Calculated properties

Calculations on Zr2Co2Zn3 (space group C2/m) with r2SCAN yield an avg. Bader vol. (Zr) of 14.8 Å^3, an avg. Bader vol. (Co) of 15.9 Å^3 and an avg. Bader vol. (Zn) of 15.5 Å^3.